{"compound": "Y3P", "space_group": "P63/mmc", "system": "(10-10) surface", "method": "GGA-PBEsol", "vacuum work function [eV]": 3.42}
{"compound": "P1 Zr3(130) slab", "space_group": "#82", "method": "r²SCAN", "vacuum work function [eV]": 3.25}